DFT results

[rev-vdW-DF2] CH3C(CH3)N on W(110): minimum adsorbate–surface C–W distance = 2.28 Å, minimum adsorbate–surface N–W distance = 2.07 Å, d_max(C-C) within the adsorbate = 1.52 Å, C–N bond length in the adsorbate = 1.41 Å